DFT results

H-terminated Si(111) (one H per top Si atom) with 5.2 H per nm² replaced by F, cell area 1.15 nm²; r2SCAN+rVV10 (remark: from a provisional projection); mean F-Si ICOHP for added F bonded to 1 Si -8.03 eV; mean ICOBI per F–Si bond, added F with 1 Si neighbors 0.66